Formula; Symmetry; Method; Mean distance between the Fe site and its first-shell neighbors [Å]
Fe3Se4; C2/m; PBEsol; 2.472